Simulation summary

compound	symmetry	system	theory	remark	mean outward relaxation of the nearest neighbours around the defect [angstrom]	greatest distance moved by any host atom [angstrom]
FeHf3Pt12	P4/mmm	neutral antisite Fe on the Hf sublattice (site 1 of 2), 32-site supercell	r2SCAN	-	-0.019	0.073
GaNb2Zn3	R-3m	neutral Zn monovacancy, 24-site supercell	r2SCAN	-	-0.138	0.183
CoF6Ir	R-3	neutral antisite Co on the Ir sublattice, 32-site supercell	r2SCAN	-	0.005	0.185
PbSSeSn	P2_1/m	neutral Sn monovacancy, 32-site supercell	r2SCAN	-	0.084	0.241
P3SZr4	R-3m	neutral antisite P on the S sublattice, 32-site supercell	r2SCAN	-	-0.108	0.110
AlCNbTi	P-3m1	neutral C monovacancy (next to 6 Ti), 32-site supercell	r2SCAN	-	0.073	0.074
Pd7InBi2Te2	I4/mmm	neutral Pd vacancy (10-fold site), 24-atom cell	r2SCAN	-	-0.085	0.375
BGe2Mn6	P31m	neutral antisite Mn on the Ge sublattice, 27-site supercell	r2SCAN	-	0.053	0.177
B3Ca4O10Sm	Cm	neutral O monovacancy (site 6 of 6), 36-site supercell	PBEsol	-	-0.137	0.355
GaPd2Y2	P4/mbm	neutral Pd monovacancy, 30-site supercell	r2SCAN	-	-0.014	0.159
AsGaInSb	I2_12_12_1	neutral antisite In on the Sb sublattice, 32-site supercell	PBEsol	-	-0.004	0.127
GeN4SiZn2	Pm	neutral antisite Ge on the Zn sublattice (4-fold site), 32-site supercell	r2SCAN	-	0.103	0.446
CoNi5Pt6	P4/mmm	neutral Ni monovacancy (site 2 of 3), 48-site supercell	r2SCAN	-	-0.027	0.037
Ge7Sn	C2/m	neutral Ge monovacancy (site 5 of 5), 32-site supercell	r2SCAN	doubtful: a label or description may not fit the structure that was computed	-0.598	2.240
C6NbTa4V	P-3m1	neutral antisite vanadium on the Ta sublattice (site 1 of 2), 48-site supercell	r2SCAN	-	-0.024	0.112
ZrWCoSi2	I-4m2	neutral Co vacancy, 25-atom cell	r2SCAN	-	-0.082	0.182